Fr₂ZrAs₂ (Pn3̄m)
functional: r²SCAN+rVV10
calculated band gap: 0.46 eV